- Ru8V (I4/mmm): r²SCAN density of states within about 0.4 eV of the Fermi energy 1.110 states/eV per atom
- D022 Ni3W, Va_Ni⁰ (site 1 of 2), 36-atom cell: GGA-PBEsol density of states within about 0.4 eV of the Fermi energy 0.696 states/eV per atom